First-principles data

formula, symmetry, theory, remark, result
RhPt12Zn3, P4/mmm, r²SCAN, "metallic, and in good metals electrons carry most of the heat", bulk over shear modulus 2.98; longitudinal sound speed 4.36 km/s; transverse sound speed 2.10 km/s; mean sound speed 2.36 km/s; Debye temperature 286 K; minimum lattice thermal conductivity 0.79 W/(m K)
Tl3MnPu2Se6, C2/m, r2SCAN+rVV10, -, net moment 1.17 μB per atom
MgInGa2, Cmcm, r²SCAN, -, quadrupole coupling size (In) 60.2 MHz; highest NQR line (In) 9.95 MHz; field gradient Vzz (Ga) 3.86 ×10²¹ V/m²; field gradient's asymmetry (Ga) 0.10; quadrupole coupling size (Ga) 16.0 MHz; highest NQR line (Ga) 8.00 MHz
C22H28MnN4O6, P-1, r2SCAN+rVV10, -, electron mass within layers 8.6 m_e; electron density of states mass 4.2 m_e; effective density of conduction states at 300 K 2.1e+20 per cm³; distance to the next conduction band of its spin 0.36 eV; distance to the conduction bottom of the other spin 0.01 eV; hole density of states mass 13 m_e